NiCl$_2$ adsorbed on the I-precovered (5.2 nm⁻²), Ni/Si-terminated NiSi(111) surface, surface cell area 1.16 nm² | rev-vdW-DF2 (remark: the layer rearranges into a higher form than its reference, and a lower one may exist; it may split as it lands) | shortest Ni–Si bond length between adsorbate and surface 2.25 Å | shortest Ni_ads–Ni_surf distance 2.52 Å | shortest Cl–Ni bond length between adsorbate and surface 2.37 Å | shortest Cl–Si bond length between adsorbate and surface 2.17 Å | longest Ni-Cl bond length in the adsorbate 2.42 Å